Simulation summary

triclinic potassium manganese phosphate (P-1, #2) by r2SCAN+U → effective mass of holes at 2° to the bc-plane normal 7.6 m₀
orthorhombic Cr₁₀BaO₁₅ (Cmce, #64) by r2SCAN+U → mean Ba Bader volume 22.8 Å^3, mean Cr Bader volume 7.9 Å^3, mean O Bader volume 11.6 Å^3
hexagonal AgKClF (P6₃mc, #186) by r2SCAN+rVV10 shifted to the HSE06 gap → no(589 nm) 1.74, refractive index for 589 nm light polarised parallel to the c-axis 1.63
orthorhombic In₃Y₆O (Cmc2₁, #36) by DFT-r2SCAN → net magnetization 0.00 μ_B/atom
tetragonal TaNiSr₂O₆ (I4/m, #87) by r2SCAN+U → formation energy from the elements -2.79 eV atom⁻¹
monoclinic La₄B₆O₁₅ (C2/c, #15) by r2SCAN shifted to the HSE06 gap → refractive index in the long-wavelength limit 1.84, high-frequency dielectric constant 3.38, refractive index at 589 nm 1.86, Δn(λ → ∞) 0.029, optical anisotropy Δn (589 nm) 0.031, Abbe number 62
tetragonal MnLaSb₂ (P4/nmm, #129) by r2SCAN+rVV10 → occupation n_5s per Sb atom 1.6, occupied Sb 5s band centre relative to EF -9.60 eV, occupation n_5p per Sb atom 3.6, occupied Sb 5p band centre relative to EF -2.96 eV
monoclinic TiGaRb₂Br₆ (P2₁/c, #14) by r2SCAN+U+rVV10 → formation energy from the elements -1.49 eV atom⁻¹
monoclinic Zn₂VTi₂ (C2/m, #12) by DFT-r2SCAN → density of states at the Fermi level 0.69 per eV per atom
rhombohedral Al₇Nb₆ (R-3m, #166) by DFT-r2SCAN → unscreened Drude plasma energy 3.42 eV, minimum principal-axis bare plasma energy ħω_p,min 3.25 eV, energy of the lowest plasmon mode 18.42 eV, solar-weighted absorptance of an optically thick sample 40 %, visible light transmission (VLT) through a 10 nm film 20 %, width of the photon-energy range with hyperbolic dispersion 0.00 eV
tetragonal ScBa₂HO₃ (I4mm, #107) by DFT-r2SCAN → incompressibility 81 GPa
triclinic C₉H₉NO₃S (P-1, #2) by r2SCAN+rVV10 → EFG Vzz (N) -11.2 ×10²¹ V/m², electric field gradient asymmetry η at the nitrogen nucleus 0.11, magnitude of CQ(N) 5.51 MHz, position of the highest-frequency peak in the nitrogen NQR spectrum 4.28 MHz, EFG Vzz (S) 5.23 ×10²¹ V/m², electric field gradient asymmetry η at the sulfur nucleus 0.35
Tl4ZrS4 (P-1) by DFT-HSE06 → theoretical minimum direct band gap 2.13 eV, theoretical fundamental gap including spin–orbit effects 1.97 eV, theoretical SOC-corrected minimum direct gap 2.01 eV
La8Ga2Bi (C2/m) by DFT-r2SCAN → real part of the dielectric constant at a wavelength of 633 nm -7.9, ε2 at 633 nm 24
monoclinic V₂LiKO₆ (C2/c, #15) by DFT-r2SCAN → distance between the nearest vanadium and oxygen atoms 1.64 Å, distance between the nearest lithium and oxygen atoms 1.94 Å, distance between the nearest potassium and oxygen atoms 2.66 Å
monoclinic Ag₃LaSi₂ (C2/m, #12) by DFT-r2SCAN → Im ε_inter at ħω = 3 eV 11, Im ε_inter at ħω = 5 eV 8.1